Task: estimate the r2SCAN result for a neutral Al-on-Mg antisite (AlMg) in MgInAl (I4mm) (27-atom host supercell, chemical potentials taken from the elemental phases) (remark: doubtful).
Answer: defect formation energy 0.41 eV

Task: estimate the LDA result for Mg₃La₄Ag (P4/mmm).
Answer: density of states within about 0.4 eV of the Fermi level 0.975 states/eV per atom

Task: estimate the r2SCAN result for Sc₃Ag₄Ge₂ (P31m).
Answer: density of states within about 0.4 eV of the Fermi level 0.441 states/eV per atom

Task: estimate the PBEsol+SOC result for Hf on the Zn site (HfZn) in wurtzite ZnS (1/18 substitution) (remark: doubtful: the moment doesn't fit the electron count, so bands are partly filled on this k-mesh).
Answer: computed widest gap near the Fermi level 2.087 eV and computed gap between filled and empty levels 0.000 eV
When undoped ZnS (2H, P63mc) is measured, the band gap is 3.91 eV (2 K, gap at Gamma).

Q: What does r2SCAN give for Ni substituting for Zn (next to 4 Al and 8 Zn) in Zn3Al (P4/mmm) (1 in 24)?
A: The lattice constant a is 2.761 Å, the lattice constant c is 7.656 Å, the mean distance from the doped site to its 12 nearest neighbours is 2.690 Å and the change in volume per atom is -1.633 %.

Task: estimate the r2SCAN result for Mg2Cu4Si2S2SbTe5 (P1) (far pair).
Answer: interaction energy of the pair (negative for attraction) -0.044 eV

Task: estimate the optB88-vdW result for a sheet of NbWSSe3 (Pmn21) (1 layer) (remark: doubtful: it includes the strain energy of another functional's geometry).
Answer: energy of formation -0.71 eV per atom

Task: estimate the PBEsol result for the (100) surface of IrRh3 (I4/mmm) (9.5 Å film).
Answer: surface energy 2.98 J/m²

Q: What does r2SCAN+D3(BJ)+SOC give for a freestanding sheet of Ta₂Te₃ (P2₁/m) (1 layer thick)?
A: The computed band gap is 0.00 eV.

Q: What does HISS give for the (100) surface plane of Y₂Al₃Si₂ (C2/m) (t_film = 19.8 Å)?
A: The density of states within about 0.2 eV of the Fermi level is 0.337 states/eV per atom.

Task: estimate the r2SCAN result for CdHgZnSe₃ (P3m1).
Answer: lattice constant a 4.232 Å and lattice constant c 20.91 Å

Task: estimate the PBEsol result for Ni substituting for Au (site 2 of 3) in La2Au4CuGa3 (P-4m2) (1 in 16).
Answer: substitution energy 0.48 eV

Task: estimate the rVV10+SOC result for a freestanding sheet of NpI₃ (Cmcm) (3-layer).
Answer: electron affinity 4.49 eV

Task: estimate the rigid-ion Morse (force field) result for the (11-20) surface of CaSnO3 (R-3) (5.5 Å film).
Answer: surface energy 1.58 J/m²

Q: What does PBEsol give for Ca₂Pd₄AgSb₃ (P4̄m2)?
A: The density of states within about 0.4 eV of the Fermi level is 0.441 states/eV per atom.

Q: What does HSE06 give for Se substituting for F in K3H2F (Immm) (1 in 5) (remark: doubtful: differences from other cells or methods may come from unequal k-meshes, smearings or other settings)?
A: The largest spin moment on one atom is 0.725 μB.

Task: estimate the r2SCAN+SOC result for a neutral Ir monovacancy (VIr) in Ba₃Ir₄In₄ (I4̄2m) (supercell size: 33 atoms).
Answer: density of states within about 0.4 eV of the Fermi level 0.614 states/eV per atom

Task: estimate the HSE06 result for a (001)-oriented slab of HfNb₂Ge (ca. 8 Å thick, in the ordered crystal's own setting).
Answer: work function 4.25 eV

Q: What does PBEsol give for P substituting for S (5-fold site) in CsLiMgS2 (C2/m) (1 in 12)?
A: The substitution energy is 3.29 eV.

Task: estimate the WC result for a (110) film of Hf2Au3Cu (about 7 Å thick, with Pd for the outermost Au).
Answer: work function 3.98 eV

Q: What does r2SCAN+rVV10 give for Pt3Al (Pm-3m)?
A: The density of states within about 0.2 eV of the Fermi level is 0.639 states/eV per atom and the mean Fermi velocity is 4.039 10⁵ m/s.

Q: What does PBEsol give for Mn2FePdNi2 (P4mm) (remark: without LO-TO splitting)?
A: The top optical phonon is 273 cm⁻¹.

Q: What does HSE06 give for TiCoPtAl (I4̄m2)?
A: The bulk modulus is 208 GPa.

Task: estimate the PBEsol result for a (110)-oriented slab of TiVO₄ (~14 Å slab cut parallel to the {112} planes of the tetragonal parent structure).
Answer: work function 5.13 eV